[PBEsol] Ni diffusing along the Rh(111)/TiN(111) CSL interface (Ti termination), matched at 16:13 surface cells, rotated by 13.9°, TiN strained by -0.4% and -0.4% (remark: the same calculation in r2SCAN missed its lab check; an idealized interface; metastable, as the host can rebuild around the defect): relative stability of the Ni_Rh–V_Rh pair (energy above the most stable Ni state there) = 1.60 eV